Calculations on the reaction MoO2Cl2 → MoO2Cl* + Cl* at a full inhibitor layer of pyridine (bound by pyridine → C5H4N* + ½ H2; 5.2 per nm²) on bare TaN(100), cubic phase, distorted (lateral cell area: 1.54 nm²) with r2SCAN+rVV10 (remark: the ideal slab's distortion is peculiar to this cell; the reference layer relaxed to a lower form) yield a transition-state Bader charge of the reacting Ta atom of 2.12 e, a transition-state Bader charge of the reacting Mo atom of 2.18 e and a transition-state Bader charge of the reacting Cl atom of -0.66 e.